First-principles data

Crystal & Case & Method & Remark & ΔE_B(Zn 1s, initial state) with respect to the pristine-film Zn average [eV] & Zn 1s BE shift (initial state only, same atom, defective minus pristine) [eV] \\
\hline
amorphous Ga-Zn mixed oxide with a molar Ga-to-Zn ratio of 1:2 & Zn atom (bonded to 3 O and 1 H; to 4 O without the defect; 1.76 Å from the defect) at an O vacancy with one H 3.9 Å away (charge -1; as H on metal; the missing O was bonded to 1 Ga and 3 Zn; the metals nearest to the vacant site are Zn at 1.5 Å, Zn at 1.6 Å, Zn at 1.8 Å, Zn at 2.0 Å and Zn at 3.3 Å) & r²SCAN & not checked against measurements; a learned potential made the glass; metals trap two of the electrons, and in HSE06 such forms are almost never as stable as charge +1; without the cell's charged background, about 0.2 eV higher per unit of positive charge; with the core hole its sign may differ & 0.44 & 0.21 \\
a-In–Ga–Zn–O with cation ratio In:Ga:Zn = 2:1:2 & Zn atom (bonded to 4 O; 2.39 Å from the defect) at an O vacancy holding two H (charge +2; as one H on metal and a hydroxyl; the missing O was bonded to 1 In, 1 Ga and 1 Zn; nearest metals Ga at 1.7 Å, In at 2.3 Å, Zn at 2.4 Å, In at 3.3 Å and Zn at 3.4 Å) & r²SCAN & not checked against measurements; a learned potential made the glass; without the cell's charged background, about 0.2 eV higher per unit of positive charge; with the core hole its sign may differ & -0.22 & -0.11 \\